Relaxed structures from a DFT study of the etch step CHF3(g) → CHF2 (on 1 La and 1 O) + F (on 3 La), with the surface's La-O formed (CHF3 breaking its C-F bond) on bare hexagonal La2O3(0001)

They can include metastable forms, forms that only their symmetry keeps from distorting, and reference structures, such as a clean host or a free molecule. Many lattices were held, and may come from another functional. Learned potentials proposed many of the starting structures, and made any amorphous part.

A slab (1 C, 3 F, 1 H, 36 La and 54 O atoms), relaxed in r2SCAN+rVV10 with the first 45 atoms held:
95
Lattice="11.7859 0 0 -5.893 10.2069 0 0 0 27.5" pbc="T T F"
O 1.963 1.134 6
O 5.891 1.134 6
O 9.82 1.134 6
O -0.001 4.536 6
O 3.927 4.536 6
O 7.856 4.536 6
O -1.966 7.938 6
O 1.963 7.938 6
O 5.891 7.938 6
La -0.001 2.267 6.603
La 3.928 2.267 6.603
La 7.856 2.267 6.603
La -1.965 5.67 6.603
La 1.963 5.67 6.603
La 5.892 5.67 6.603
La -3.93 9.072 6.603
La -0.001 9.072 6.603
La 3.928 9.072 6.603
O 3.926 0 8.106
O 7.855 0 8.106
O 11.784 0 8.106
O 1.962 3.402 8.106
O 5.891 3.402 8.106
O 9.819 3.402 8.106
O -0.002 6.805 8.106
O 3.926 6.805 8.106
O 7.855 6.805 8.106
La 1.96 1.131 9.585
La 5.888 1.131 9.585
La 9.817 1.131 9.585
La -0.005 4.533 9.585
La 3.924 4.533 9.585
La 7.853 4.533 9.585
La -1.969 7.936 9.585
La 1.96 7.936 9.585
La 5.888 7.936 9.585
O -0.004 2.265 10.241
O 3.924 2.265 10.241
O 7.853 2.265 10.241
O -1.968 5.668 10.241
O 1.96 5.668 10.241
O 5.889 5.668 10.241
O -3.933 9.07 10.241
O -0.004 9.07 10.241
O 3.924 9.07 10.241
O 1.965 1.131 12.022
O 5.887 1.133 12.031
O 9.815 1.129 12.029
O -0.003 4.538 12.024
O 3.918 4.529 12.04
O 7.859 4.535 12.028
O -1.971 7.933 12.021
O 1.962 7.933 12.03
O 5.89 7.94 12.02
La -0.001 2.268 12.68
La 3.922 2.26 12.685
La 7.853 2.269 12.677
La -1.964 5.671 12.686
La 1.954 5.669 12.689
La 5.89 5.672 12.682
La -3.93 9.071 12.682
La -0.009 9.065 12.681
La 3.928 9.066 12.677
O 0.002 0.011 14.168
O -1.951 3.39 14.169
O 1.924 3.37 14.17
O 5.908 3.414 14.159
O -0.015 6.813 14.15
O 3.95 6.812 14.153
O 7.842 6.813 14.162
O -1.971 10.185 14.155
O 1.957 10.202 14.167
La 9.814 1.127 15.643
La 1.956 1.139 15.675
La 5.9 1.126 15.658
La -0.01 4.53 15.687
La 3.936 4.536 15.659
La 7.849 4.532 15.664
La -1.971 7.944 15.667
La 1.961 7.945 15.656
La 5.892 7.937 15.668
O 3.94 2.263 16.222
O 1.972 5.675 16.209
O -0.024 2.245 16.334
O 7.857 2.266 16.27
O -1.974 5.672 16.25
O 5.89 5.668 16.277
O -3.934 9.08 16.28
O -0.003 9.07 16.271
O 3.926 9.072 16.267
F 0.262 4.323 18.541
F 1.935 2.927 18.584
H 0.024 2.341 18.733
C 0.692 3.141 19.05
F 0.759 3.274 20.375

A slab (1 C, 3 F, 1 H, 36 La and 54 O atoms), relaxed in r2SCAN+rVV10 with the first 45 atoms held:
95
Lattice="11.7859 0 0 -5.893 10.2069 0 0 0 27.5" pbc="T T F"
O 1.963 1.134 6
O 5.891 1.134 6
O 9.82 1.134 6
O -0.001 4.536 6
O 3.927 4.536 6
O 7.856 4.536 6
O -1.966 7.938 6
O 1.963 7.938 6
O 5.891 7.938 6
La -0.001 2.267 6.603
La 3.928 2.267 6.603
La 7.856 2.267 6.603
La -1.965 5.67 6.603
La 1.963 5.67 6.603
La 5.892 5.67 6.603
La -3.93 9.072 6.603
La -0.001 9.072 6.603
La 3.928 9.072 6.603
O 3.926 0 8.106
O 7.855 0 8.106
O 11.784 0 8.106
O 1.962 3.402 8.106
O 5.891 3.402 8.106
O 9.819 3.402 8.106
O -0.002 6.805 8.106
O 3.926 6.805 8.106
O 7.855 6.805 8.106
La 1.96 1.131 9.585
La 5.888 1.131 9.585
La 9.817 1.131 9.585
La -0.005 4.533 9.585
La 3.924 4.533 9.585
La 7.853 4.533 9.585
La -1.969 7.936 9.585
La 1.96 7.936 9.585
La 5.888 7.936 9.585
O -0.004 2.265 10.241
O 3.924 2.265 10.241
O 7.853 2.265 10.241
O -1.968 5.668 10.241
O 1.96 5.668 10.241
O 5.889 5.668 10.241
O -3.933 9.07 10.241
O -0.004 9.07 10.241
O 3.924 9.07 10.241
O -0.033 4.572 11.971
O 7.901 4.57 11.982
O -1.988 7.894 11.988
O 1.972 7.945 12.043
O 5.868 1.137 12.084
O 9.813 1.084 12.071
O 2.002 1.151 12.056
O 3.909 4.487 12.088
O 5.876 7.972 12.064
La 7.849 2.325 12.644
La 3.912 9.03 12.649
La 0.006 2.309 12.692
La 1.93 5.649 12.701
La 5.896 5.65 12.714
La -1.945 5.663 12.7
La -0.056 9.036 12.668
La -3.897 9.081 12.695
La 3.933 2.252 12.761
O 6.201 3.541 14.095
O -1.988 9.916 14.105
O 7.798 0.038 14.209
O 9.871 3.303 14.207
O 1.615 3.541 14.199
O 3.939 6.707 14.182
O 0.011 6.833 14.155
O 7.774 6.832 14.232
O 0.127 0.297 14.333
O 4.008 2.226 15.433
La 9.694 1.079 15.468
La 5.987 1.08 15.582
La 1.932 7.99 15.624
La 7.834 4.514 15.713
La -1.973 7.95 15.701
La 5.927 7.877 15.726
La 1.952 1.132 15.769
La 3.817 4.583 15.763
La 0.096 4.582 15.861
O 3.95 9.068 16.129
O -1.944 5.659 16.22
O 7.856 2.233 16.325
O 1.937 5.858 16.303
O -0.015 9.098 16.321
O 5.846 5.646 16.381
O -3.93 9.093 16.364
O -0.335 2.102 16.856
F 2.109 3.254 16.991
C -0.329 2.216 18.162
F -0.202 3.572 18.525
F 0.766 1.579 18.717
H 10.571 1.85 18.699

A slab (1 C, 3 F, 1 H, 36 La and 54 O atoms), relaxed in r2SCAN+rVV10 with the first 45 atoms held:
95
Lattice="11.7859 0 0 -5.893 10.2069 0 0 0 27.5" pbc="T T F"
O 1.963 1.134 6
O 5.891 1.134 6
O 9.82 1.134 6
O -0.001 4.536 6
O 3.927 4.536 6
O 7.856 4.536 6
O -1.966 7.938 6
O 1.963 7.938 6
O 5.891 7.938 6
La -0.001 2.267 6.603
La 3.928 2.267 6.603
La 7.856 2.267 6.603
La -1.965 5.67 6.603
La 1.963 5.67 6.603
La 5.892 5.67 6.603
La -3.93 9.072 6.603
La -0.001 9.072 6.603
La 3.928 9.072 6.603
O 3.926 0 8.106
O 7.855 0 8.106
O 11.784 0 8.106
O 1.962 3.402 8.106
O 5.891 3.402 8.106
O 9.819 3.402 8.106
O -0.002 6.805 8.106
O 3.926 6.805 8.106
O 7.855 6.805 8.106
La 1.96 1.131 9.585
La 5.888 1.131 9.585
La 9.817 1.131 9.585
La -0.005 4.533 9.585
La 3.924 4.533 9.585
La 7.853 4.533 9.585
La -1.969 7.936 9.585
La 1.96 7.936 9.585
La 5.888 7.936 9.585
O -0.004 2.265 10.241
O 3.924 2.265 10.241
O 7.853 2.265 10.241
O -1.968 5.668 10.241
O 1.96 5.668 10.241
O 5.889 5.668 10.241
O -3.933 9.07 10.241
O -0.004 9.07 10.241
O 3.924 9.07 10.241
O 1.978 1.142 12.004
O 5.87 1.141 12.005
O 9.817 1.113 12.05
O -0.015 4.54 12.032
O 3.924 4.513 12.005
O 7.863 4.539 12.032
O -1.969 7.923 12.032
O 1.975 7.945 12.05
O 5.873 7.945 12.05
La 0.01 2.258 12.679
La 3.924 2.265 12.68
La 7.839 2.258 12.68
La -1.969 5.667 12.679
La 1.973 5.659 12.68
La 5.876 5.659 12.679
La -3.932 9.086 12.679
La -0.006 9.085 12.68
La 3.924 9.07 12.715
O 0.113 0.067 14.133
O 7.735 0.064 14.134
O 3.926 6.667 14.134
O 1.937 3.415 14.168
O 5.913 3.411 14.168
O 9.816 3.364 14.192
O 0.026 6.818 14.191
O 7.823 6.819 14.192
O -1.971 10.177 14.167
La 9.819 1.183 15.648
La 1.914 7.912 15.649
La 5.932 7.907 15.648
La 1.95 1.125 15.675
La 5.898 1.126 15.674
La 0.004 4.531 15.674
La 3.924 4.545 15.674
La 7.846 4.527 15.675
La -1.971 7.944 15.674
O 3.925 9.07 15.957
O 3.924 2.265 16.246
O -0.007 2.271 16.311
O 7.857 2.268 16.314
O -1.969 5.668 16.254
O 1.955 5.671 16.314
O 5.895 5.666 16.311
O -3.934 9.064 16.313
O -0.009 9.065 16.309
F 9.976 0.08 18.626
F 4.866 8.249 18.625
F 2.71 8.589 18.603
C 3.882 9.039 19.078
H 3.869 9.034 20.17

A slab (1 C, 3 F, 1 H, 36 La and 54 O atoms), relaxed in r2SCAN+rVV10 with the first 45 atoms held:
95
Lattice="11.7859 0 0 -5.893 10.2069 0 0 0 27.5" pbc="T T F"
O 1.963 1.134 6
O 5.891 1.134 6
O 9.82 1.134 6
O -0.001 4.536 6
O 3.927 4.536 6
O 7.856 4.536 6
O -1.966 7.938 6
O 1.963 7.938 6
O 5.891 7.938 6
La -0.001 2.267 6.603
La 3.928 2.267 6.603
La 7.856 2.267 6.603
La -1.965 5.67 6.603
La 1.963 5.67 6.603
La 5.892 5.67 6.603
La -3.93 9.072 6.603
La -0.001 9.072 6.603
La 3.928 9.072 6.603
O 3.926 0 8.106
O 7.855 0 8.106
O 11.784 0 8.106
O 1.962 3.402 8.106
O 5.891 3.402 8.106
O 9.819 3.402 8.106
O -0.002 6.805 8.106
O 3.926 6.805 8.106
O 7.855 6.805 8.106
La 1.96 1.131 9.585
La 5.888 1.131 9.585
La 9.817 1.131 9.585
La -0.005 4.533 9.585
La 3.924 4.533 9.585
La 7.853 4.533 9.585
La -1.969 7.936 9.585
La 1.96 7.936 9.585
La 5.888 7.936 9.585
O -0.004 2.265 10.241
O 3.924 2.265 10.241
O 7.853 2.265 10.241
O -1.968 5.668 10.241
O 1.96 5.668 10.241
O 5.889 5.668 10.241
O -3.933 9.07 10.241
O -0.004 9.07 10.241
O 3.924 9.07 10.241
O 1.96 1.128 12.024
O 5.889 1.132 12.021
O 9.818 1.128 12.022
O -0.004 4.534 12.036
O 3.926 4.53 12.019
O 7.851 4.53 12.019
O -1.971 7.938 12.031
O 1.961 7.938 12.03
O 5.888 7.941 12.038
La -0.004 2.259 12.683
La 3.923 2.262 12.683
La 7.854 2.262 12.682
La -1.979 5.667 12.675
La 1.97 5.666 12.674
La 5.889 5.664 12.681
La -3.932 9.075 12.687
La -0.005 9.077 12.68
La 3.922 9.075 12.686
O -0.003 0.028 14.165
O 3.936 0.008 14.158
O 7.846 0.01 14.157
O 1.973 3.396 14.158
O 5.888 3.396 14.169
O 9.804 3.395 14.158
O -0.005 6.804 14.167
O 3.924 6.775 14.152
O 7.85 6.775 14.152
La -0.006 4.556 15.617
La 5.888 7.922 15.65
La 1.958 1.131 15.682
La 5.887 1.132 15.67
La 9.816 1.131 15.684
La 3.921 4.531 15.666
La 7.853 4.531 15.666
La -1.962 7.932 15.655
La 1.953 7.931 15.656
O -3.929 9.053 16.216
O 3.921 9.053 16.218
O -0.005 2.309 16.275
O 3.919 2.262 16.277
O 7.856 2.262 16.279
O -1.967 5.666 16.266
O 1.956 5.666 16.267
O 5.888 5.665 16.27
O -0.004 9.069 16.266
F 1.079 0.726 18.523
F 10.685 0.742 18.535
H 0.002 2.417 18.625
C -0.003 1.39 18.985
F 0.005 1.303 20.315

A slab (1 C, 3 F, 1 H, 36 La and 54 O atoms), relaxed in r2SCAN+rVV10 with the first 45 atoms held:
95
Lattice="11.7859 0 0 -5.893 10.2069 0 0 0 27.5" pbc="T T F"
O 1.963 1.134 6
O 5.891 1.134 6
O 9.82 1.134 6
O -0.001 4.536 6
O 3.927 4.536 6
O 7.856 4.536 6
O -1.966 7.938 6
O 1.963 7.938 6
O 5.891 7.938 6
La -0.001 2.267 6.603
La 3.928 2.267 6.603
La 7.856 2.267 6.603
La -1.965 5.67 6.603
La 1.963 5.67 6.603
La 5.892 5.67 6.603
La -3.93 9.072 6.603
La -0.001 9.072 6.603
La 3.928 9.072 6.603
O 3.926 0 8.106
O 7.855 0 8.106
O 11.784 0 8.106
O 1.962 3.402 8.106
O 5.891 3.402 8.106
O 9.819 3.402 8.106
O -0.002 6.805 8.106
O 3.926 6.805 8.106
O 7.855 6.805 8.106
La 1.96 1.131 9.585
La 5.888 1.131 9.585
La 9.817 1.131 9.585
La -0.005 4.533 9.585
La 3.924 4.533 9.585
La 7.853 4.533 9.585
La -1.969 7.936 9.585
La 1.96 7.936 9.585
La 5.888 7.936 9.585
O -0.004 2.265 10.241
O 3.924 2.265 10.241
O 7.853 2.265 10.241
O -1.968 5.668 10.241
O 1.96 5.668 10.241
O 5.889 5.668 10.241
O -3.933 9.07 10.241
O -0.004 9.07 10.241
O 3.924 9.07 10.241
O 1.962 1.131 12.026
O 5.887 1.135 12.023
O 9.816 1.128 12.031
O -0.005 4.534 12.027
O 3.923 4.531 12.017
O 7.854 4.533 12.027
O -1.97 7.934 12.029
O 1.963 7.936 12.03
O 5.886 7.94 12.029
La -0.004 2.264 12.683
La 3.924 2.268 12.68
La 7.852 2.264 12.683
La -1.969 5.666 12.679
La 1.965 5.665 12.679
La 5.884 5.667 12.681
La -3.935 9.072 12.682
La -0.004 9.075 12.679
La 3.924 9.07 12.689
O 0.011 0.007 14.161
O 7.827 0.004 14.153
O 1.962 3.402 14.159
O 5.88 3.412 14.161
O 9.822 3.398 14.163
O -0.003 6.805 14.169
O 3.928 6.771 14.151
O 7.844 6.798 14.168
O -1.96 10.204 14.163
La 1.959 1.132 15.662
La 5.886 1.129 15.662
La 9.816 1.14 15.672
La -0.005 4.535 15.66
La 3.926 4.537 15.667
La 7.849 4.54 15.662
La -1.966 7.936 15.663
La 1.947 7.93 15.656
La 5.896 7.935 15.669
O 3.914 9.058 16.206
O 0.001 2.272 16.27
O 3.923 2.266 16.271
O 7.847 2.272 16.258
O -1.97 5.668 16.272
O 1.958 5.666 16.275
O 5.889 5.672 16.287
O -3.925 9.069 16.263
O -0.006 9.07 16.282
F 9.797 0.852 18.551
F 5.728 9.859 18.562
C 4.634 10.176 19.268
F 3.905 9.076 19.449
H 10.806 0.417 20.224
